Simulation summary

PBE predicts that VTaS5 (space group I4mm, tetragonal) has a mean density of states in a window of roughly ±0.2 eV centred on E_F of 0.571 states/eV per atom.